DFT results

- SiMe4 adsorbed on bare hexagonal La2O3(0001), intact molecule, surface coverage 0.83 nm^-2: r2SCAN+rVV10 shortest bond from adsorbate H to surface La 2.88 Å